Computed values

When glassy Ge0.05Te0.52S0.43 is calculated with r²SCAN+rVV10 (remark: a learned potential made the glass; its conductivities tend to be high), the Cahill-Pohl minimum thermal conductivity at 300 K is 0.26 W m-1 K-1, the Cahill-Pohl lower limit to the thermal conductivity at high T is 0.26 W m-1 K-1, the speed of sound (longitudinal) is 2.25 km s⁻¹ and the v_T is 1.21 km s⁻¹.

We ran r²SCAN with HSE06's shift on glassy Zn0.5Ga0.23Sn0.15W0.12O1.505 (remark: a learned potential made the glass) and found that its computed optical band gap (Tauc) is 3.345 eV and its index of refraction at 633 nm is 2.008.

We ran r²SCAN+rVV10 on glassy Hf0.54Ta0.46O2.23 (remark: a learned potential made the glass) and found that its harmonic c_V at 500 K is 0.331 kJ/(kg K) and its harmonic c_V at 600 K is 0.343 kJ/(kg K).

When amorphous Ge13Sb7Se80 is calculated with r²SCAN+rVV10 (remark: a learned potential made the glass), the harmonic c_V at 100 K is 0.218 kJ/(kg K), the harmonic c_V at 150 K is 0.257 kJ/(kg K), the harmonic c_V at 200 K is 0.276 kJ/(kg K), the harmonic c_V at 250 K is 0.286 kJ/(kg K), the harmonic c_V at 300 K is 0.292 kJ/(kg K) and the harmonic c_V at 400 K is 0.299 kJ/(kg K).

We ran hybrid DFT (HSE06) on Bi on the Y site in glassy Y–O (40 at.% Y and 60 at.% O) (remark: this method missed its lab check; a learned potential made the glass; only 3 of 6 sites gave a value) and found that its SD of vertical charge transition level from E_VBM across defect sites (q: 0 → -1) is 0.26 eV.

When glassy hafnium oxynitride (N/(N+O) = 0.31) is calculated with r²SCAN+rVV10 (remark: a learned potential made the glass), the average Born dynamical charge of hafnium is 4.93 e, the average Born dynamical charge of nitrogen is -3.25 e and the average Born dynamical charge of oxygen is -2.67 e.

We ran r²SCAN+rVV10 on glassy Ta0.93Ti0.07O2.46 (remark: a learned potential made the glass) and found that its average Born dynamical charge of oxygen is -2.52 e, its average Born dynamical charge of tantalum is 6.28 e and its average Born dynamical charge of titanium is 5.13 e.

We ran r²SCAN+rVV10 on amorphous Sb58Te42 (remark: a learned potential made the glass) and found that its harmonic c_V at 500 K is 0.199 kJ/(kg K) and its harmonic c_V at 600 K is 0.200 kJ/(kg K).

When glassy Hf0.7Si0.19Al0.11O1.945 is calculated with r²SCAN+rVV10 (remark: a learned potential made the glass), the density (d) is 7.436 g/cm³, the Young modulus is 134.206 GPa, the average cation coordination number is 5.678, the average nearest-neighbor bond length is 2.014 Å and the E_form is -3.503 eV atom⁻¹.

When glassy silicon barium boron lanthanum oxynitride (Ba/(Si+Ba+B+La) = 0.06, B/(Si+Ba+B+La) = 0.05, La/(Si+Ba+B+La) = 0.05, N/(N+O) = 0.22) is calculated with r²SCAN+rVV10 (remark: a learned potential made the glass), the ε_∞ is 2.71 and the static dielectric constant is 6.33.

When In vacancy in amorphous InGaZnO4 (mean over sites) is calculated with hybrid DFT (HSE06) (remark: this method failed its lab check; a learned potential made the glass), the effective correlation energy U for charge state -2 is -0.82 eV.

We ran r²SCAN+rVV10 on amorphous In84Si16 oxide (remark: a learned potential made the glass) and found that its ε_∞ is 4.10 and its static dielectric constant is 15.5.